Simulation summary

F at an interstitial site (F_i) in C-type dysprosium oxide was studied in DD-RSH-CAM (remark: a lower state may be missing; a charge may not be stable; the carriers may be the host's own; the host's gap may be too wide; this method missed its lab check; 4f levels left out), where its ε(+1/0) − Ev equals 1.49 eV and its donor ionization energy (+1/0) equals 5.24 eV.
Within r²SCAN, the S-As pair (S_O–As_Si) in α-quartz silica (space group P3_221, trigonal) (in its lowest form at each charge) (remark: not checked against measurements) is found to have an ε(+1/0) − Ev of 3.31 eV, a d(ET − EV)/dp, +1/0 level of 82 meV/GPa and a shift per unit pressure of the (+1/0) trap depth measured from the conduction band edge, EC − ET of 11 meV/GPa.
Within G0W0 from r2SCAN + r2SCAN relaxation energies, Ta on C's site in Si2CN4 (space group Aea2) (remark: spin-orbit coupling matters here, and is left out; less sure for a partly filled d or f shell; the host's gap may be too narrow; not converged with the cell's size; not checked against measurements) is found to have an ε(+2/+1) − Ev of 0.95 eV.
Within HSE06, Fe on Ga's site next to a vacancy of Ga in wurtzite GaN (space group P63mc) (net spin 3 μB at charge +1 and 2 μB at charge 0) (remark: the spin is unsure; may be a broken-symmetry spin state) is found to have an ε(+1/0) − Ev of 0.73 eV and a donor ionization energy (+1/0) of 2.48 eV.
Within DD-r2SCAN, P incorporated on the Al sublattice (P_Al) in wurtzite aluminum nitride (net spin 1 μB at charge -1 and 0 μB at charge -2) (remark: one charge is never the lowest (negative U)) is found to have an ε(−1/−2) − Ev of 5.07 eV and an Ec − ε(−1/−2) of 1.57 eV.
Within r2SCAN+rVV10 with HSE06 band edges, Zr incorporated on the Sb sublattice (Zr_Sb) in stibnite (antimony trisulfide) (on the 4c site with 5 S neighbours at a mean 2.70 Å) (remark: a lower state may be missing; less sure for a partly filled d or f shell; this method missed its lab check) is found to have an ε(+1/−1) − Ev of 1.40 eV and an Ec − ε(+1/−1) of 0.43 eV.
Within r2SCAN with HSE06 band edges, As incorporated on the O sublattice (As_O) in trigonal yttrium oxyfluoride (remark: an unsure finite-size correction; the carriers may be the host's own; a charge may not be stable; the host's gap may be too narrow; this method missed its lab check) is found to have an ε(+7/+5) − Ev of 0.95 eV and an Ec − ε(+7/+5) of 5.69 eV.
Within G0W0 from r2SCAN + r2SCAN relaxation energies, Rh incorporated on the Te sublattice (Rh_Te) in α-tellurium dioxide (space group P4_12_12, tetragonal) (remark: less sure for a partly filled d or f shell; the host's gap may be too narrow; not converged with the cell's size; not checked against measurements) is found to have an acceptor ionization energy (0/−1) of 1.48 eV, an ε(−1/−2) − Ev of 2.75 eV and an ε(−2/−3) − Ev of 3.16 eV.
Re incorporated on the Al sublattice (Re_Al) in YAl3N4 (space group Cm, monoclinic) (an ordered alloy, on the 2a site with 4 N neighbours at a mean 1.96 Å) was studied in r2SCAN with HSE06 band edges (remark: spin-orbit coupling matters here, and is left out; less sure for a partly filled d or f shell; a charge may not be stable; the host's gap may be too narrow), where its ε(+2/+1) − Ev equals 2.21 eV, its Ec − ε(+2/+1) equals 1.50 eV, its ε(+1/0) − Ev equals 2.42 eV, its donor ionization energy (+1/0) equals 1.29 eV, its ε(−1/−2) − Ev equals 3.52 eV and its Ec − ε(−1/−2) equals 0.19 eV.
Within DD-RSH-CAM, Co at an interstitial site (Co_i) in γ-indium monoselenide (space group R3m, rhombohedral) (remark: a lower state may be missing; less sure for a partly filled d or f shell; this method missed its lab check) is found to have an ε(+2/+1) − Ev of 1.05 eV and an Ec − ε(+2/+1) of 0.39 eV.
Within HSE06, substitutional W (W_C) in carbon (space group Fd-3m, cubic) (net spin 2 μB at charge 0 and 1 μB at charge -1) is found to have an acceptor ionization energy (0/−1) of 4.28 eV and an Ec − ε(0/−1) of 1.02 eV.
Ag incorporated on the B sublattice (Ag_B) in Al7BN8 (space group Cm, monoclinic) (an ordered alloy) was studied in HSE06 (remark: less sure for a partly filled d or f shell; the host's gap may be too narrow), where its ε(+1/0) − Ev equals 0.56 eV, its donor ionization energy (+1/0) equals 4.49 eV, its acceptor ionization energy (0/−1) equals 1.11 eV, its Ec − ε(0/−1) equals 3.93 eV, its ε(−1/−2) − Ev equals 1.93 eV and its Ec − ε(−1/−2) equals 3.12 eV.